Calculated properties

a free-standing (001) film of 10 cation layers cut from α-PbO2-type (Pbcn) GeO2, indexed on a 4.3 × 5.3 × 4.8 Å cell, bare | r²SCAN+rVV10 (remark: the same calculation in HSE06 missed its lab check; the k-mesh can miss a band edge) | IP (bulk VBM, average of both sides) 9.09 eV
aqueous-phase [Bi(C2H4NO2)(OH)(H2O)4]+, capped trigonal prismatic, singlet, ligand bound by 1 amine N and 1 carboxyl O; ligand, in any protonation state: glycinate | ωB97M-V/SMD//B3LYP-D4 with 12 explicit outer waters | net intrinsic atomic orbital charge of the outer-sphere water molecules 0.02 e
interfacial Ge dangling bond (Si₂Ge back-bonds) at SiO2 on unstrained Si0.5Ge0.5(001), 1.4 Å into the Si0.5Ge0.5 from interface 1, total charge 0, reaction: Ge-H + H2O → Ge-OH + H2 | r2SCAN (remark: one path at one site in one model; only H's modes are counted, with one too many at the saddle; not checked against measurements) | ΔZPE of the forward barrier for H -0.148 eV | ΔZPE of the forward barrier for D -0.104 eV | ZPE(transition state) − ZPE(final state) for hydrogen -0.006 eV | zero-point energy correction to the reverse barrier for deuterium -0.004 eV | reaction-energy shift from zero-point motion for ¹H -0.142 eV | ZPE(final state) − ZPE(initial state), D isotope -0.100 eV
beta-Ga2O3 (C2/m), Sn on Ga's site next to a vacancy of O, on the Ga site with 4 O neighbours at a mean 1.84 Å and the O site with 3 Ga neighbours at a mean 1.91 Å, net spin 1 μB at charge +2 and 0 μB at charge +1, in a metastable form at charge +2 | DD-r²SCAN (remark: one charge is never the lowest (negative U); the pair isn't bound at some charges; such values missed their lab check) | emission linewidth at 0 K for electron capture by the +2 charge state 0.50 eV
reaction RuCp2* → Ru(Cp)* + (Cp)* on Ru(10-15) precovered with 8.9 O per nm², 1.69 nm² cell | RPBE//rev-vdW-DF2 (remark: the layer rearranges into a higher form than its reference, and a lower one may exist; an adsorbate's ring lies on the surface, and has nearly left its metal; the layer has a lower arrangement that the search missed; the search may have missed a lower arrangement of the layer; the reactant is unbound in this method, so this means little) | reaction barrier measured from the adsorbed reactant 0.42 eV
gas-phase protolysis Ru(CH3)Cp(CO)2 + CH3OH → Ru(CH3O)Cp(CO)2 + CH4 | transition-state theory with Eckart tunneling on ωB97M-V//ωB97X-D3(BJ) (remark: this method missed its lab check on rates) | log10 per-collision reaction probability (HPL, 100 °C) -26.6 | log10 per-collision reaction probability (HPL, 200 °C) -22.2 | log10 per-collision reaction probability (HPL, 300 °C) -19.3 | log10 per-collision reaction probability (HPL, 400 °C) -17.3
Ti(CH3) on Al(CH3)-covered, Al-terminated Al3Ti(110) (Al(CH3) coverage 5.7 nm⁻²), 1.4 nm² cell | r²SCAN+rVV10//rev-vdW-DF2 (remark: the same calculation in rev-vdW-DF2 missed its lab check on clean surfaces; the layer has a lower arrangement that the search missed; the search may have missed a lower arrangement of the layer) | formation energy relative to Ti(s), CH4(g) and H2(g) 0.09 eV | weakening of adsorption relative to the clean surface (positive if weaker) -0.39 eV
rutile (O2Ti), Os on the Ti site, charge +3, spin 1/2, about D2h symmetry, nucleus: Ti with 6 O at 1.91 to 2.09 Å, 3.64 Å from the atom with the most spin, mean of 4 alike | PBEsol on HSE06 geometries (remark: hardly checked against measurements for such a metal) | ⁴⁷Ti isotropic hyperfine coupling constant -3.56 MHz | dipolar hyperfine constant T for ⁴⁷Ti (A∥ = a_iso + 2T) -0.45 MHz
amorphous Ga-Zn oxide (Ga:Zn = 1:5), Zn atom (bonded to 5 O; to 4 O without the defect; 2.48 Å from the defect) at interstitial H (charge +1; as a hydroxyl; nearest metals Zn at 2.5 Å, Zn at 2.6 Å, Zn at 2.6 Å, Zn at 2.7 Å and Zn at 2.7 Å) | HSE06 on r²SCAN geometries (remark: such values missed their lab check; a learned potential made the glass; includes a lasting rearrangement of the glass; the sign means little, as η is near 1) | electric quadrupole interaction constant C_Q(⁶⁷Zn) -6.9 MHz
clean (1-102) facet of α-phase Al2O3, ordered monolayer of the sulfonic acid C4H10O3S (R-SO3H → RSO3* + H*, R = butyl, H* on a surface anion) | BEEF-vdW on rev-vdW-DF2 geometries (remark: not checked against measurements; a small difference, which magnifies errors) | energy change per molecule added on taking the packing density from 2.74 to 4.11 per nm² (negative if energy is released) -3.3 eV
GaN(0001) with 0.75 ML Cl (three per four top-layer Ga atoms), one impact of a neutral 35 eV Ar atom, incident along the normal, on a line that passes 1.42 Å from Cl 1.8 Å above the top and 0.16 Å from Ga 0.1 Å below the top, slab at 0 K | RPBE molecular dynamics (remark: not checked against measurements; one trajectory, not a mean) | kinetic energy of the reflected argon atom 6.86 eV | fraction of incident energy retained by the reflected Ar 19.6 %
indium gallium oxide (amorphous, 2 In per 1 Ga), In atom (bonded to 5 O; 3.58 Å from the defect) at interstitial H (charge -1; as a hydroxyl; nearest metals Ga at 2.3 Å, Ga at 2.4 Å, In at 2.6 Å, In at 2.8 Å and Ga at 3.0 Å) | r2SCAN (remark: not checked against measurements; a learned potential made the glass; it may ionize in a larger cell; metals trap two of the electrons, and in HSE06 such forms are almost never as stable as charge +1; includes a lasting rearrangement of the glass; without the cell's charged background, about 0.2 eV higher per unit of positive charge; with the core hole its sign may differ) | In 1s XPS binding energy shift (initial-state approximation) referenced to the mean of all In sites in the defect-free film -0.24 eV | initial-state In 1s core-level shift (CLS) from the same atom's binding energy in the pristine structure 0.19 eV
MoSi2 (I4/mmm, No. 139), diffusion of interstitial vanadium | r2SCAN | V magnetic moment in the lowest-energy configuration 0 Bohr magnetons | relaxation volume Ω_rel of the lowest-energy state 22.7 Å³ | minimum V-Si distance in the ground state 2.29 Å | minimum V-Mo distance in the ground state 2.40 Å
rhombohedral LaAlO3 (R-3c), Sc on Al's site, net spin 1 μB at charge +1 and 0 μB at charge 0 | DD-r²SCAN | generalized coordinate change ΔQ, charge states +1/0 2.56 amu^½ Å | largest shift in atomic position between the relaxed +1 and 0 charge states 0.20 Å
β-Si3N4(0001) surface terminated with 6.0 NH2 and 6.0 NH per nm², band of the symmetric Si-C stretch of CH3 bonded to Si (mixed with the symmetric Si-N stretch of NH bonded to two Si; 2 modes per cell) at the reacting site after the step N-H* + SiMe3(NMe2) → N-SiMe2(NMe2)* + CH4, 1.5 nm² cell | rev-vdW-DF2 (remark: not checked against measurements; the product may have lower forms) | infrared intensity per cell for polarization perpendicular to the surface 3.9 km/mol
a single Mo adatom on Ta(110) under 1.5% of biaxial tension | transition-state theory on RPBE with r²SCAN+rVV10's prefactor (remark: not checked against measurements) | jump rate per path along the easiest diffusion direction at 25 °C 16 s⁻¹ | jump rate per path along the easiest diffusion direction at 100 °C 3000 s⁻¹ | jump rate per path along the easiest diffusion direction at 250 °C 1.1e+06 s⁻¹ | jump rate per path along the easiest diffusion direction at 400 °C 3e+07 s⁻¹
amorphous In-Ga oxide (In:Ga = 1:5), O atom (bonded to 1 In and 2 Ga at 1.98 to 2.08 Å), defect-free, quenched sample 7 | HSE06 on r²SCAN geometries (remark: such values missed their lab check; a learned potential made the glass) | C_Q(¹⁷O) -4.31 MHz
SiC (P63mc), O on C's site at the triple Shockley stacking fault (5,3) on (0001), 4H polytype, Zhdanov numbers counted towards the Si face, charge 0 | r²SCAN (VASP) | relaxation volume Ω_rel in the bulk-like region distant from the fault 2.7 Å³
V_O defect in the vicinity of the interface between a-Al2O3 and the (001) surface of SnO, 7.6 Å into the SnO from interface 1, total charge +1, reaction: H in the O vacancy → the vacancy + H on a nearby anion | r²SCAN+rVV10 (remark: one path at one site in one model; not checked against measurements) | forward activation energy 1.71 eV | reverse reaction barrier 0.59 eV | reaction energy ΔE_r (E_FS − E_IS) 1.13 eV
reaction ScCp3* → ScCp2* + (Cp)* on Al/Sc-terminated Al3Sc(111) precovered with 15.3 Al per nm², 2.03 nm² cell | harmonic transition-state theory on r²SCAN+rVV10//rev-vdW-DF2 (remark: the same calculation in rev-vdW-DF2 missed its lab check on clean surfaces' barriers; the surface itself rearranges; the layer rearranges into a higher form than its reference, and a lower one may exist; only an estimate, as no saddle converged; may be too fast, as any rise to the separated fragments isn't counted) | 200 °C forward rate constant, log10(k/s⁻¹) 5.9 | 300 °C forward rate constant, log10(k/s⁻¹) 7.0 | 400 °C forward rate constant, log10(k/s⁻¹) 7.7 | reactive sticking coefficient at 300 °C (log10) -2.3
GaP, N on the P site adjacent to O on the P site, charge 0, spin 1/2, about Cs symmetry, nucleus: Ga with 1 N at 2.02 Å and 3 P at 2.38 to 2.40 Å, 3.35 Å from the atom with the most spin | HSE06 | spin-up minus spin-down electron count in the atom's Voronoi cell 0.017 electrons | integrated s spin density inside the atomic PAW sphere 0.006 electrons | local p-channel spin population (PAW-sphere projection) 0.010 electrons | d contribution to the site's PAW-sphere spin magnetisation 0.003 electrons
unpassivated a-InGaZnO4 surface, reaction Si2Cl6 → SiCl3* + SiCl3* (dissociative adsorption; SiCl3 = trichlorosilyl), 1.16 nm² cell | transition-state theory on HSE06-D3(BJ)//r²SCAN+rVV10 (remark: r2SCAN+rVV10 missed its lab check on barriers; a barrierless path may exist; one patch of a glass that a learned potential made) | base-10 log of the elementary-step rate constant, in s⁻¹, from the adsorbed initial state at 100 °C 11.9
surface reaction SiHCl3(a) → SiHCl2(a) + Cl(a) on the Si termination of CoSi2(111) in the presence of 16.1 preadsorbed Si atoms per nm², 1.12 nm² cell | harmonic transition-state theory on r²SCAN+rVV10//rev-vdW-DF2 (remark: the same calculation in rev-vdW-DF2 missed its lab check on clean surfaces' barriers) | 200 °C forward rate constant, log10(k/s⁻¹) 4.4 | 300 °C forward rate constant, log10(k/s⁻¹) 5.8 | 400 °C forward rate constant, log10(k/s⁻¹) 6.8 | 300 °C reverse rate constant per site at unit coverages, log10(k/s⁻¹) -2.8 | reactive sticking coefficient at 300 °C (log10) -7.2
polar orthorhombic (Pca21) ZrO2 with Ce on 12.5% of the cation sites, (001) film at -2% biaxial strain, one quasi-random Zr28Ce4O64 cell, uniform polarization reversal through the tetragonal structure | PBEsol (remark: the same calculation in r2SCAN+rVV10 missed its lab check; real films switch at far lower fields) | E_c (intrinsic, max. path slope, forward) 7.3 MV/cm | backward-switching intrinsic E_c, from the steepest gradient of the energy–polarization path 7.0 MV/cm
Pt (Fm-3m, No. 225), Mg on Pt's site at the top of the slip by 1/6[11-2] on (111) | RPBE on r²SCAN geometries (remark: not checked against measurements) | segregation energy at the site closest to the fault plane (negative = bound) -0.021 eV | ΔE_seg (most favorable site near the fault, negative = segregation favored) -0.068 eV
clean Si(111)-2×2 with adatoms, reaction SiF4(g) → SiF3* + F* (dissociative adsorption; SiF3 goes to the Si rest atom and F to the Si adatom) at an adatom and the nearest rest atom (bare Si and bare Si), 1.54 nm² cell | transition-state theory on rev-vdW-DF2//r²SCAN+rVV10 (remark: r2SCAN+rVV10 missed its lab check on barriers) | log10 of the pseudo-first-order rate constant (s⁻¹) for reaction of a free site with the gas at 1 Torr and 400 °C 2.3 | log10 of the pseudo-first-order rate constant (s⁻¹) for reaction of a free site with the gas at 1 Torr and 600 °C 2.3 | log10 of the pseudo-first-order rate constant (s⁻¹) for reaction of a free site with the gas at 1 Torr and 800 °C 2.3 | log10 of the pseudo-first-order rate constant (s⁻¹) for reaction of a free site with the gas at 1 Torr and 1000 °C 2.4 | base-10 log of the elementary-step rate constant, in s⁻¹, from the adsorbed initial state at 400 °C 10.4 | base-10 log of the elementary-step rate constant, in s⁻¹, from the adsorbed initial state at 600 °C 10.7
AlN, B on the Al site adjacent to Ge on the Al site, charge 0, spin 1/2, about C1 symmetry, nucleus: Al with 4 N at 1.88 to 1.89 Å, 3.18 Å from the atom with the most spin | r²SCAN on HSE06 geometries (remark: this charge is never the stable one; the isotropic part lacks core polarization) | ²⁷Al isotropic hyperfine coupling constant 17.4 MHz | ²⁷Al anisotropic hyperfine constant b (A∥ = a + 2b) 1.39 MHz
amorphous HfO2 on amorphous InGaZnO4, O atom (bonded to 3 Hf at 2.03 to 2.24 Å; 2.5 Å from the defect's centre; 3.3 Å into the amorphous HfO2 from the interface) at an O vacancy (charge 0; 1.9 Å into the amorphous HfO2 from the interface) in a stack | PBEsol ΔSCF on HSE06 geometries (remark: atoms' shifts narrowly missed their lab check; one small model of the interface; includes a wider rearrangement of the stack; atoms move off their sites; the carrier is trapped on other atoms nearby) | O 1s CLS vs. the same atom with the defect absent 0.39 eV | O 1s chemical shift due to initial-state effects, relative to the same atom in the defect-free system 0.43 eV | final-state term of ΔE_B(O 1s) relative to the same atom in the defect-free model -0.04 eV
interstitial H at the interface between SiO2 and Si0.75Ge0.25(110) strained to the Si lattice, 9.4 Å into the Si0.75Ge0.25 from interface 2, bonded to 1 Ge + 1 Si at charge +1, bonded to 1 Si at charge -1 | TASK (remark: one site in one model; includes a wider rearrangement of the stack; its depth differs with its charge; the same calculation in HSE06 missed its lab check) | effective correlation energy U for defect charge q = 0 -0.24 eV
gaseous Cr(C2H4)(CO)5, name: pentacarbonyl(ethylene)chromium | binary-encounter-Bethe (BEB) theory on G0W0 levels//ωB97X-D3(BJ) (remark: not checked against measurements) | total electron-impact ionization cross section at 8 eV 0.0357 Å² | total electron-impact ionization cross section at 10 eV 0.671 Å² | total electron-impact ionization cross section at 12 eV 1.38 Å² | total electron-impact ionization cross section at 15 eV 2.70 Å² | total electron-impact ionization cross section at 20 eV 7.14 Å² | total electron-impact ionization cross section at 30 eV 14.9 Å²
amorphous indium gallium zinc oxide with an atomic ratio of In:Ga:Zn = 2:1:3, Zn atom (bonded to 4 O; 3.91 Å from the defect) at an O vacancy (charge 0; the missing O was bonded to 3 In and 1 Zn; nearest metals In at 1.9 Å, Zn at 2.3 Å, In at 2.4 Å, In at 2.5 Å and Zn at 2.8 Å) | r2SCAN (remark: not checked against measurements; a learned potential made the glass; it may ionize in a larger cell; with the core hole its sign may differ) | Zn 1s XPS binding energy shift (initial-state approximation) referenced to the mean of all Zn sites in the defect-free film -0.13 eV | initial-state Zn 1s core-level shift (CLS) from the same atom's binding energy in the pristine structure -0.03 eV
monoclinic HfO2 (P21/c), Ca on Hf's site next to S on O's site, in its lowest form at each charge | r2SCAN (remark: not checked against measurements) | (0/2-) CTL above the VBM 1.89 eV | shift per unit pressure of the (0/-2) defect level measured from the valence band edge, E_T − E_V -20 meV/GPa | pressure coefficient of E_C − ε(0/-2) 25 meV/GPa